Computed values

insertion GaF₃(g) + SiCl₂(g) → Ga(SiCl₂F)F₂(g) by ωB97M-V//ωB97X-D3(BJ) → reaction enthalpy at 298 K -224.1 kJ/mol, Gibbs energy of reaction at 100 °C and 1 bar -170.0 kJ/mol, Gibbs energy of reaction at 200 °C and 1 bar -154.6 kJ/mol, Gibbs energy of reaction at 300 °C and 1 bar -139.1 kJ/mol, Gibbs energy of reaction at 400 °C and 1 bar -123.7 kJ/mol